First-principles data

* Cl₆CrMg (R-3): DFT-r2SCAN (remark: without LO-TO splitting) highest Γ-point phonon frequency 306 cm⁻¹
* Cu2CdI4 (I-42m): DFT-PBEsol calculated minimum direct band gap 1.274 eV
* SeTe₂Zn₃ (P6₃mc): DFT-r2SCAN ΔEf -0.63 eV/atom
* CuMo (Pmma), in the unit cell of MoPt: HSE12s calculated energy band gap 0.00 eV
* BiNi₄P₃Te₄ (P3m1): revTPSS DOS within ~0.4 eV of EF 0.482 states/eV per atom
* Ge₂Se₃Sn₂Te (Pm): rVV10 (remark: without LO-TO splitting) highest Γ-point phonon frequency 192 cm⁻¹
* SrAl2Te4 (P4/nbm), -2% biaxial strain in the (110) plane: DFT-PBEsol (remark: doubtful) static relative permittivity 11.7
* AsOSc₂ (R-3m): MACE-MPA-0 (machine-learned potential) lowest ω_opt(Γ) (< 0 if imaginary) 93.96 cm⁻¹
* PtSe₈SnZr₂ (P3m1), (0001) in-plane biaxial strain of +2%: HSE06+D3(BJ) calculated minimum direct band gap 0.974 eV, ΔE vs. the undeformed cell 8.674 meV atom⁻¹, average in-plane normal stress (+ tensile, − compressive) 2.940 GPa
* BaN₂Si (I-42d): DFT-PBEsol ΔEf -1.19 eV/atom
* B2 InPd, (111) in-plane biaxial strain of -2%: TM calculated energy band gap 0.00 eV; vs measured: unstrained InPd (B2, Pm-3m): band gap 0 eV (a metal, no gap)
* SrAl2O4 (P21/m): DFT-HSE06 G_VRH 87.78 GPa, Young's modulus E in the Hill approximation 221.8 GPa, maximum phonon frequency at Γ (simulation cell) 710.3 cm⁻¹, polycrystalline Poisson's ratio ν (Hill average) 0.263, polycrystalline longitudinal elastic wave velocity vl 7.871 km s⁻¹, vt (polycrystal) 4.461 km s⁻¹
* HfO₈Sn₃ (P-4m2), -1% uniaxial deformation along [001]: DFT-r2SCAN average strain perpendicular to the loading direction 0.312 %
* CoMnRhSi (F-43m): RPA@PBEsol (remark: doubtful: it includes the strain energy of another functional's geometry) ΔEf -0.50 eV/atom
* Ca2AuPd (P4/mmm): DFT-PBEsol direction-averaged ρλ 13.43 10⁻¹⁶ Ω m², basal-plane ρλ 13.64 10⁻¹⁶ Ω m², ρ0λ along c 13.03 10⁻¹⁶ Ω m², polycrystalline Poisson's ratio ν (Hill average) 0.307, polycrystalline longitudinal elastic wave velocity vl 3.622 km s⁻¹, vt (polycrystal) 1.910 km s⁻¹
* niobium disilicide (NbSi₂) (Cmcm): rev-vdW-DF2 ΔEf -0.35 eV/atom; vs measured: NbSi2 (P6222): formation enthalpy -138 kJ/mol (298 K)
* AsBi₂Ge₂Mg₂P (C2): DFT-r2SCAN volume per atom 28.1 Å³/atom
* dicobalt silicide (Co₂Si) (Fm-3m): DFT (LDA) (remark: doubtful) net magnetization 0.00 μB/atom
* GaAlB2P4 (Pm), -2.4% biaxial strain in the (100) plane, other dimensions held: DFT-HSE06 calculated minimum direct band gap 1.014 eV, ΔE vs. the undeformed cell 18.38 meV atom⁻¹, average in-plane normal stress (+ tensile, − compressive) -8.143 GPa
* Al₃GePt₄ (Pm): DFT-r2SCAN ΔEf -0.88 eV/atom
* Ta2VSi2Ge (Cmmm): MACE-MPA-0 (machine-learned potential) (remark: without LO-TO splitting) highest Γ-point phonon frequency 412 cm⁻¹
* At₃Lu (Cmcm): r2SCAN+D3(BJ) ρ_calc 7.923 g cm⁻³, average distance from each atom to its closest neighbor 3.098 Å, lattice parameter a 4.023 Å, lattice parameter b 14.25 Å, unit cell dimension c 11.78 Å, mean Lu-site bond distance (CN = 8) 3.330 Å
* In₃Pd₂ (P-3m1), +2.4% uniaxial deformation along [0001]: MACE-MPA-0 (machine-learned potential) volume per atom 20.8 Å³/atom
* Be₄KSb₃ (P4/mmm): MACE-MPA-0 (machine-learned potential) lowest ω_opt(Γ) (< 0 if imaginary) -69.99 cm⁻¹
* TaWMo2N4 (P-3m1), at 12 GPa: DFT-r2SCAN ρph(300 K) in the ab plane 10.38 uOhm cm, ρph(300 K) along c 54.59 uOhm cm, electron-phonon interaction constant lambda 0.644, electronic mean free path at T = 300 K 6.325 nm
* ordered Sc₀.₅In₀.₅N (Amm2): DFT-PBEsol (remark: doubtful) static relative permittivity 51.8
* La2TaVO8 (I-4m2): DFT-r2SCAN ΔEf -3.40 eV/atom
* ScPt2Si2 (I4/mmm), on the lattice of ScNi2Si2: DFT-r2SCAN DOS within ~0.2 eV of EF 0.380 states/eV per atom
* HfScZr₃ (Cm): DFT-HSE06 (remark: without LO-TO splitting) highest Γ-point phonon frequency 196 cm⁻¹
* monoclinic CaO₅Si₂: DFT-PBEsol static relative permittivity 10.2
* YFeO3 (R-3c): vdW-DF-C09 (remark: doubtful: it includes the strain energy of another functional's geometry) ΔEf -2.62 eV/atom
* Au₂GaNi (P4/mmm), in the unit cell of Ir₂NiGa: PBEsol+SOC net magnetization 0.00 μB/atom